a free-standing HfO2 slab (parent phase: polar orthorhombic Pca21, orientation: (001), cation layers: 6) (c as the polar axis, per 1×2 cell of area 52 Å²: 1 Be replacing Hf in the innermost layers, 1 O missing, negative surface decorated with 2 H⁺ and positive surface with as many OH⁻) was studied in one-shot HSE06 on r2SCAN+rVV10 orbitals and geometries (remark: not checked against measurements; the doped film is only metastable), where its solution energy (taking up wurtzite BeO and giving off monoclinic HfO2) equals 1.834 eV per Be.